An O atom (bonded to 2 In and 1 Ga; 2.87 Å from the defect) at interstitial H (charge -1; as H on metal; nearest metals Ga at 1.6 Å, Zn at 1.7 Å, Ga at 3.1 Å, Ga at 3.1 Å and Ga at 3.1 Å) in low-density amorphous structure of InGaZnO4 at 5.53 grams per cubic centimetre was studied in HSE06 on r2SCAN geometries (remark: such values missed their lab check; a learned potential made the glass; usually not the lowest form at this charge), where its nuclear quadrupole coupling constant C_Q of ¹⁷O equals 4.49 MHz.